{"formula": "Ta₂W", "sg": "Fmmm, No. 69", "case": "(100)-oriented surface, 4.8 Å thin film", "xc": "PET-OMat-S (machine-learned potential)", "surface energy [J m-2]": 2.90}
{"formula": "TiPdSi₂", "sg": "Pmn2₁, No. 31", "case": "(100)-oriented surface, 5.9 Å thin film", "xc": "PET-OMat-S (machine-learned potential)", "surface energy [J m-2]": 1.16}
{"formula": "ordered Sn₀.₅Si₀.₅O₂", "sg": "Cmmm, No. 65", "case": "(010)-oriented surface, 6.4 Å thin film", "xc": "PET-OMAD-S+D3(BJ) (machine-learned potential)", "surface energy [J m-2]": 1.44}
{"formula": "Ga₂CS", "sg": "R3m, No. 160", "case": "(11-20)-oriented surface, 8.8 Å thin film", "xc": "PBE", "surface energy [J m-2]": 0.97}
{"formula": "CsCl-type RhIn", "sg": "Pm-3m, No. 221", "case": "(110)-oriented surface, 13.5 Å thin film", "xc": "WC", "remark": "doubtful: it includes the strain energy of another functional's geometry", "surface energy [J m-2]": 1.22}
{"formula": "beta-RuP4", "sg": "P-1", "case": "(001) surface, 18.6 Å film", "xc": "PBE", "remark": "doubtful: it includes the strain energy of another functional's geometry", "surface energy [J m-2]": 1.41}
{"formula": "orthorhombic lanthanum scandium oxide", "sg": "Pnma, No. 62", "case": "(100)-oriented surface, 8.7 Å thin film", "xc": "PBEsol", "surface energy [J m-2]": 1.16}
{"formula": "alpha-quartz SiO2", "sg": "P3221", "case": "(0001) surface, 7.3 Å film", "xc": "PBE", "remark": "doubtful: it includes the strain energy of another functional's geometry", "surface energy [J m-2]": 2.19, "observed": "SiO2 (quartz, P3121): mean surface energy = 0.78 J/m² (powder)"}
{"formula": "indium monophosphide (InP)", "case": "(110)-oriented surface, 12.4 Å thin film", "xc": "LDA", "surface energy [J m-2]": 0.79, "observed": "surface energy = 0.86 J/m² ((110) face, fracture surface energy)"}
{"formula": "Ti2SiGe", "sg": "C2/m", "case": "(010) surface, 7.3 Å film", "xc": "PBE", "surface energy [J m-2]": 1.60}
{"formula": "MoMn", "sg": "Cmmm, No. 65", "case": "(010)-oriented surface, 4.2 Å thin film", "xc": "PBEsol", "surface energy [J m-2]": 2.93}
{"formula": "Ba2Si3Ge", "sg": "Imm2", "case": "(010) surface, 4.7 Å film", "xc": "PBE", "remark": "doubtful: it includes the strain energy of another functional's geometry", "surface energy [J m-2]": 0.65}
{"formula": "ordered Hf₀.₅Zr₀.₅O₂", "sg": "P2₁/m, No. 11", "case": "(010)-oriented surface, 7.1 Å thin film", "xc": "CHGNet 0.3.0 (machine-learned potential)", "surface energy [J m-2]": 0.73}
{"formula": "cobalt metal (Co)", "sg": "Fm-3m, No. 225", "case": "(110)-oriented surface, 8.6 Å thin film", "xc": "PBE", "remark": "doubtful: it includes the strain energy of another functional's geometry", "surface energy [J m-2]": 2.49, "observed": "Co (Fm-3m): mean surface energy = 2.282 J/m² (high temperature, near melting point)"}
{"formula": "InGaAlN3", "sg": "P21", "case": "(100) surface, 4.9 Å film", "xc": "SevenNet-l3i5 (machine-learned potential)", "surface energy [J m-2]": 1.43}
{"formula": "β-AlGaO₃", "case": "(100)-oriented surface, 10.4 Å thin film", "xc": "revPBE", "remark": "doubtful: it includes the strain energy of another functional's geometry", "surface energy [J m-2]": 0.64}
{"formula": "HfTiO4", "sg": "Pmma", "case": "(100) surface, 7.8 Å film", "xc": "PBE", "remark": "doubtful: it includes the strain energy of another functional's geometry", "surface energy [J m-2]": 0.71}
{"formula": "Fe₂CoNi", "sg": "Pmmm, No. 47", "case": "(110)-oriented surface, 4.0 Å thin film", "xc": "MACE-MPA-0 (machine-learned potential)", "surface energy [J m-2]": 1.97}
{"formula": "rock-salt LuS", "sg": "Fm-3m", "case": "(110) surface, 5.6 Å film", "xc": "PBE", "remark": "doubtful: it includes the strain energy of another functional's geometry", "surface energy [J m-2]": 1.09}
{"formula": "silver chromium disulfide (AgCrS₂)", "sg": "R3m, No. 160", "case": "(11-20)-oriented surface, 5.2 Å thin film", "xc": "vdW-DF-cx", "remark": "doubtful: it includes the strain energy of another functional's geometry", "surface energy [J m-2]": 0.99}
{"formula": "ordered In₀.₅Ga₀.₅As₀.₅Sb₀.₅", "sg": "R3m, No. 160", "case": "(11-20)-oriented surface, 8.8 Å thin film", "xc": "PET-MAD-S 1.6 (machine-learned potential)", "surface energy [J m-2]": 0.55}
{"formula": "ordered W₀.₂₅Mo₀.₇₅N", "sg": "P-6m2, No. 187", "case": "(11-20)-oriented surface, 4.3 Å thin film", "xc": "PBEsol", "surface energy [J m-2]": 2.75}
{"formula": "CuPt-ordered In₀.₅Ga₀.₅As", "case": "(11-20)-oriented surface, 6.3 Å thin film", "xc": "PBEsol+D3", "remark": "doubtful: it includes the strain energy of another functional's geometry", "surface energy [J m-2]": 0.76}
{"formula": "LaPd₂Sb₂", "sg": "P4/nmm, No. 129", "case": "(100)-oriented surface, 9.3 Å thin film", "xc": "PBE", "remark": "doubtful: it includes the strain energy of another functional's geometry", "surface energy [J m-2]": 0.64}